First-principles data

Formula, Theory, Result
Cu in place of one Mo atom 3.1 Å below the Si-terminated tetragonal MoSi2(112) surface, rev-vdW-DF2, z(Cu) − z(top atoms of clean surface) -3.29 Å; Cu off-centering distance 0.22 Å; distance from the copper atom to its nearest silicon neighbor 2.45 Å; Cu Bader charge -0.13 e; Δr_max (host atoms) 0.31 Å
Cu in place of one Co atom 0.7 Å below the Si-terminated CoSi2(111) surface, rev-vdW-DF2, z(Cu) − z(top atoms of clean surface) -0.45 Å; Cu off-centering distance 0.23 Å; distance from the copper atom to its nearest silicon neighbor 2.36 Å; Cu Bader charge -0.53 e; Δr_max (host atoms) 0.14 Å
Cu substituting for one Al atom in the top layer of Al/Ru-terminated RuAl(110), rev-vdW-DF2, z(Cu) − z(top atoms of clean surface) 0.04 Å; Cu off-centering distance 0.04 Å; distance from the copper atom to its nearest ruthenium neighbor 2.58 Å; distance from the copper atom to its nearest aluminum neighbor 2.95 Å; Cu Bader charge -0.02 e; Δr_max (host atoms) 0.06 Å